Simulation summary

| formula | space group | theory | result | measured |
|---|---|---|---|---|
| Zn3MnVN4 | P2 | DFT-r2SCAN | mass per unit volume 5.77 g/cm^3; energy above the convex hull of competing phases 67 meV per atom; cohesive energy of the solid 3.96 eV atom⁻¹; DOS at the Fermi level 0.12 per eV per atom | - |
| trimanganese silicide | Pm-3n | OFR2 | mass per unit volume 7.35 g/cm^3; DOS at the Fermi level 0.77 per eV per atom | Mn3Si (Fm-3m): density 6.72 g/cm³ |